Q: What does r2SCAN on HSE06 geometries give for Sr on Hf's site next to Sr on Hf's site in HfO2 [Pca21] (charge -1, spin 1/2, about C1 symmetry, nucleus: Hf with 7 O at 2.04 to 2.22 Å, 2.1 Å from the atom with the most spin) (remark: the electron may be partly the host's own)?
A: The net spin within the atom's Voronoi cell is -0.011 electrons.